DFT results

r2SCAN+U predicts that NiGeO3 [R-3] has a formation energy of -1.66 eV/atom.